First-principles data

| compound | space group | system | functional | result |
|---|---|---|---|---|
| CoCu | P6̄m2 | (112̄0) surface, 4.9 Å thick layer | PBEsol | density of states within about 0.2 eV of the Fermi level 1.140 states/eV per atom; spin polarisation near the Fermi level -62.81 %; largest spin moment on one atom 1.837 μB |
| HfZrZn | - | (110)-oriented film, roughly 9 Å in thickness, outermost Zn sites occupied by Ag | PBEsol | density of states within about 0.2 eV of the Fermi level 1.076 states/eV per atom |
| KNi2Se2 | I4/mmm | (101) surface, 11.1 Å film | LDA | density of states within about 0.2 eV of the Fermi level 1.117 states/eV per atom |
| TiNiSi-type MnCoSi | - | (100) surface, 5.7 Å thick layer | LDA | density of states within about 0.2 eV of the Fermi level 0.694 states/eV per atom; spin polarisation near the Fermi level -24.84 %; largest spin moment on one atom 3.613 μB |